DFT results

## beta-Si3N4, Bi on the Si site (Bi_Si), relaxed off-site Bi, interstitial–vacancy-like configuration, defect charge -1
PBEsol results
remark: its small supercell probably lowers the symmetry
closest Bi···N contact distance among N atoms adjacent to Bi or to its site before relaxation: 2.17 Å
radial force constant for the shortest Bi–N contact (counting N atoms neighbouring Bi or its unrelaxed site): 10.2 eV/Å²
length of each of the 2nd through 3rd shortest Bi–N contacts, counting neighbors of Bi and of its unrelaxed position: 2.20 Å
spring constant for stretching between bismuth and each of the 2nd through 3rd closest nitrogen atoms adjacent to it or to its initial position: 8.7 eV/Å²
d(Bi–N) for the 4th closest N atom among the neighbours of Bi and of its initial site: 3.66 Å
stretching constant k(Bi–N) for the 4th nearest N among atoms neighboring Bi or its starting site: -0.7 eV/Å²